Computed values

* CuFeO8S2 (#12): GGA-PBEsol avg. NN distance at the Cu site (2 neighbors) 1.930 Å